* reaction Ru(CH3)Cp(CO)2* → Ru(CH2)Cp(CO)2* + H* on Ru(0001) precovered with 6.3 CH3 per nm², 1.59 nm² cell: harmonic transition-state theory on optB88-vdW//rev-vdW-DF2 (remark: the same calculation in rev-vdW-DF2 missed its lab check on clean surfaces' barriers; the barrier may be too high, as the path starts above the reactants' lowest state; the layer rearranges into a higher form than its reference, and a lower one may exist; the search may have missed a lower arrangement of the layer; any barrier to entering the layer is left out; may be too fast, as any rise to the separated fragments isn't counted) base-10 logarithm of the reaction probability per incident gas molecule at 300 °C, if not blocked by the layer -0.4
* interstitial H near the interface of nitrided SiO2 on Si0.75Ge0.25(110) strained to Si, 0.5 Å into the amorphous SiO2 from interface 1, bonded to 1 N at charge +1, bonded to 1 Si at charge -1: HISS (remark: one site in one model; shallow levels aren't counted) stable charge state q for EF anywhere in the Si₀.₇₅Ge₀.₂₅ band gap 1 e
* glassy SiO_x at x = 1.75 (Si₄₀O₇₀ structural model), reaction Si-Si + HBr → Si-Br + H-Si of one molecule with one Si-Si bond, at one 2.32 Å bond picked as typical, with the attacked Si bonded to 3 O and 1 Si, and the leaving Si to 2 O and 2 Si at angles of 106°, 106° and 117° to the bond: transition-state theory on r2SCAN+rVV10 (remark: not checked against measurements; the glass is a bond-switching model; other bonds change too; no tunnelling or back reaction) log10(A/s⁻¹) at 900 °C (ZPE term included in A) 12.7
* ZrSiO₄ (amorphous), one H2O molecule, at one cell's lowest site, centred 2.35 Å from the nearest atom of the undisturbed glass, closest contact H to O 1.55 Å: PBE0-D3(BJ) on r2SCAN+rVV10 geometries (remark: not checked against measurements; a learned potential made the glass; for the intact gas, which may also react with the glass) gas insertion energy E_ins (w.r.t. the free gas, negative for binding) -1.29 eV
* amorphous indium gallium zinc oxide with an atomic ratio of In:Ga:Zn = 1:4:1, O atom (neighbours Ga at 1.97 Å (which has 6 O), In at 2.12 Å (6 O), Ga at 2.16 Å (5 O), In at 2.16 Å (6 O)), defect-free, quenched sample 3, 1 eV broadening, energy scale calibrated to ZnO's measured peak: r2SCAN with half a core hole (remark: such values missed their lab check; a learned potential made the glass) O K-edge absorption threshold (taken at a cross-section of 0.25 Mb) 532.12 eV, O K-edge XAS centroid (528–548 eV) 538.98 eV, O K-edge XANES peak energy (peak 1 of 3) 534.8 eV, position of the 2nd of 3 oxygen K-edge absorption peaks 539.7 eV, O K-edge absorption peak energy (3rd of 3 peaks) 542.0 eV
* reaction Ir(EtCp)(chd)* → Ir(cyclo[CH2CHCHCHCHCH])(EtCp)* + H* on Ir(100), chd: 1,3-cyclohexadiene: harmonic transition-state theory on RPBE//rev-vdW-DF2 log10 of the reactive sticking coefficient at 300 °C -11.3
* Sc-substituted m-phase ZrO₂ (P21/c) with a Sc cation fraction of 12.5% and a compensating O-vacancy fraction of 3.12%, clamped to the polar phase's (001) plane at 0% biaxial strain, in its own lowest orientation, one quasi-random Zr28Sc4O62 cell: r2SCAN+rVV10 Born effective charge Z* of Sc (average) 3.91 e, Born effective charge Z* of Zr (average) 5.23 e, Born effective charge Z* of O (average) -2.62 e
* (001) SnF₄ surface, reaction Sn(CH3CN)* + CH3CN(g) → Sn(CH3CN)2* at a top Sn atom (originally bonded to 6 F), 1.65 nm² cell: r2SCAN+rVV10 (remark: not checked against measurements; a state may be metastable) reaction energy ΔE for taking up the ligand -0.68 eV
* clean Rh(111), band of the rock of CH3 bonded to C (mixed with the twist of CH2 bonded to C and two Rh; scissor of CH2 bonded to C and two Rh; the highest in wavenumber of 3 such; one mode per cell) at the reacting site before the step Et* + H* → C2H6 (earlier: C2H6 dissociates at a bond to H), 1.0 nm² cell: r2SCAN+rVV10 (remark: not checked against measurements) infrared intensity per cell for polarization perpendicular to the surface 0.6 km/mol
* w-aluminum nitride, Zr_Al–Nᵢ center, charge -2, Cs symmetry, local vibrational mode: the highest of 3: RPBE at r2SCAN's lattice harmonic mode frequency ω (72-site supercell, Brillouin zone sampled at one point) 1050 cm-1
* Si dangling bond (backed by three O) near the interface of SiO2 on Si(001) under 1.5% biaxial compression, 3.6 Å into the amorphous SiO2 from interface 2, total charge 0, reaction: Si• + H2 → Si-H + H: RPBE + transition-state theory with a kT/h prefactor (remark: one path at one site in one model; the same calculation in HSE06 missed its lab check) log₁₀ of the forward reaction rate (s⁻¹) including zero-point energy at 125 °C 7.5, log₁₀ of the forward reaction rate (s⁻¹) including zero-point energy at 400 °C 9.9
* Si(001)-(2×1), bare except at the reaction site, reaction GeH3* → GeH2* + H* (decomposition of an adsorbed fragment; the group's H moves to a surface Si atom that is three or more bonds from its site) at the two atoms of one dimer (Si-GeH3 and Ge-H), 2.36 nm² cell: transition-state theory on RPBE//r2SCAN+rVV10 (remark: r2SCAN+rVV10 missed its lab check on barriers; a bare dimer is flat rather than buckled in some state; a lower path may exist; a spin crossing wasn't calculated; a structure isn't fully relaxed; may be too high, as neighbouring dimers tilt alike at a saddle) log10[k(400 °C)/s⁻¹] 6.3, log10[k(600 °C)/s⁻¹] 7.8, log10[k(800 °C)/s⁻¹] 8.7, log10[k(1000 °C)/s⁻¹] 9.3
* GaN(0001) with 75% of the surface Ga atoms terminated by NH₂ and 25% by NH₃, after adsorption of 5.7 HF/nm², reaction HF(g) → HF(surface, split or whole), 1.05 nm² cell: RPA@PBEsol//r2SCAN+rVV10 (remark: not checked against measurements; the polar slab has an unscreened field) coverage-averaged reaction energy, 0 → this coverage -1.27 eV
* first transition state in the aqueous cleavage of the Si-N bond of Si(NHSiH3)2(NH2)-NH2 (a cluster model of silicon nitride) by two HF, 3 further explicit waters, etchant at 1 mol/L, its parts already together, associative path; at this point: Si-F forms and H transfer: B3LYP-D4/C-PCM d(Si–N) for the bond to the leaving group 1.867 Å, magnitude of the unstable-mode frequency 68 cm-1, Si-F distance (forming bond) 2.565 Å, angle between the forming bond and the leaving-group bond 172 deg
* non-crystalline SiO₂ layer over a non-crystalline InGaZnO₄ underlayer, added O atom (bonded to 1 O at 1.46 Å and 1 In at 2.21 Å with an angle of 104°; 3.2 Å into the amorphous InGaZnO4 from the interface) at interstitial O (charge 0; 3.2 Å into the amorphous InGaZnO4 from the interface) in a stack: HSE06 ΔSCF (remark: atoms' shifts narrowly missed their lab check; one small model of the interface; includes a wider rearrangement of the stack) O 1s CLS vs. mean BE inside defect-free a-InGaZnO₄ 1.29 eV
* bare germanium (001) surface with a 2×1 reconstruction, band of the Si-C stretch of CH3 bonded to Si (mixed with the wag of SiH2 bonded to C and Ge; one mode per cell) at the reacting site after the step SiH3CH3(g) → SiH2CH3* + H* (at the two atoms of one dimer (bare Ge and bare Ge)), 2.6 nm² cell: PBEsol (remark: the product may have lower forms) vibrational frequency in the harmonic approximation 693 cm-1
* 4H-SiC (space group P63mc), In on C's site, 4H polytype, hexagonal (h) C site, charge +2, 3 unpaired electrons: PBEsol (partly with r2SCAN force constants) + T-matrix (remark: not checked against measurements; the defect's scattering is probably a little low; a charged defect's resonance can depend on the cell's size; leaves out scattering by the defect's spin or reorientation; from a small supercell, whose images affect the defect strongly) lowest phonon scattering resonance frequency (sharp or broad) from phase-shift analysis 2.7 THz
* amorphous indium gallium zinc oxide with an atomic ratio of In:Ga:Zn = 2:1:2, O atom (bonded to 1 In, 1 Ga and 2 Zn at 1.82 to 2.11 Å), defect-free, quenched sample 5: r²SCAN (remark: such values missed their lab check; a learned potential made the glass) ¹⁷O quadrupolar coupling constant C_Q -2.88 MHz, asymmetry parameter of the nuclear quadrupole interaction 0.32
* bare GaAs(110) + 3.0 Cl/nm², recoil ejection of GaCl from the surface, kick along the outward normal to the group GaCl as a whole with ligands that it shared with its neighbours, which has 3 Ga-As and 1 Cl-Ga bonds to the surface and whose Ga lies 1.91 Å below the highest atom, 1.35 nm² cell at 0 K, one trajectory after a recoil of 5.882 eV: r2SCAN molecular dynamics outward z-displacement of GaCl at time 232.96 fs 3.50 Å
* amorphous In-Ga oxide (In:Ga = 1:1), O atom (bonded to 1 In and 2 Ga; 3.18 Å from the defect) at an O vacancy holding two H (charge +2; as one H on metal and a hydroxyl; the missing O was bonded to 3 Ga; nearest metals Ga at 1.9 Å, Ga at 2.0 Å, Ga at 2.4 Å, In at 3.3 Å and Ga at 3.3 Å): HSE06 on r2SCAN geometries (remark: such values missed their lab check; a learned potential made the glass) ¹⁷O quadrupolar coupling constant C_Q 5.74 MHz
* [Zn(C₃H₄N₂)₂(H₂O)₄]²⁺(aq) + C₃H₄N₂(aq) ⇌ [Zn(C₃H₄N₂)₃(H₂O)₃]²⁺(aq) + H₂O, ligand, in any protonation state: imidazole: LC-ωPBE-D3(BJ)/SMD//B3LYP-D4 with no outer waters (remark: the same calculation in ωB97M-V/SMD missed its lab check; the method's mean absolute error on like measurements is 10.4 log units) log10 of the stability constant at 25 °C 3.8
* hydroxylated anatase TiO₂(001) surface (4.7 terminal OH/nm²), N atom (in C10H31N5Ta; bonded to H, 2 C and Ta) of reacted Ta(NMe2)5 (turned into C10H31N5Ta (with H from the slab, on O)), coverage 0.78 per nm²: r2SCAN+rVV10 (remark: the real surface's full reconstruction is left out; other products may be lower) nitrogen–hydrogen bond length 1.02 Å, d_min(N–C) 1.47 Å, maximum bond distance r_max(N–C) 1.48 Å, nitrogen–tantalum bond length 2.48 Å, height above the topmost non-hydrogen atom of the adsorbate-free surface 2.2 Å
* Al₂O₃ film on the GaN(0001) substrate, Ga atom (bonded to 1 H at 1.77 Å, 3 N at 1.98 to 2.09 Å and 1 O at 2.04 Å; bonded to the added H; 0.7 Å into the GaN from the interface at the Ga face (0001) of GaN) at interstitial H (charge -1; 0.1 Å into the amorphous Al2O3 from the interface at the Ga face (0001) of GaN) in a stack: PBEsol ΔSCF on HSE06 geometries (remark: atoms' shifts narrowly missed their lab check; one small model of the interface; the glass has partly ordered) Ga 2p binding energy shift referenced to the average in the interior of defect-free GaN -0.42 eV, initial-state part of ΔEB(Ga 2p) w.r.t. the mean EB of interior sites in GaN with the defect absent -0.58 eV, final-state contribution to the Ga 2p binding-energy shift relative to the mean line inside defect-free GaN 0.16 eV
* amorphous ternary oxide containing indium and zinc in a mole ratio of 1 to 5, Zn atom (bonded to 4 O at 1.97 to 2.06 Å), defect-free, quenched sample 5: r²SCAN (remark: such values missed their lab check; a learned potential made the glass) ⁶⁷Zn quadrupole coupling C_Q (eQV_zz/h) -7.6 MHz, asymmetry parameter of the nuclear quadrupole interaction 0.62